With DFT (PBEsol), we obtain for RhTeS2 in C2/m (+0.8% biaxial strain in the (001) plane) a near-Fermi-level density of states (DOS, window half-width ≈ 0.2 eV) of 0.318 states/eV per atom, an average electron speed at the Fermi level of 5.862 10⁵ m/s, a strain energy per atom of 1.417 meV per atom and a mean in-plane normal stress in the tension-positive convention of 1.339 GPa.
With PET-OMat-S (machine-learned potential), we obtain for CuAu-type AIS (remark: without LO-TO splitting) a top zone-centre optical mode of 272 cm-1.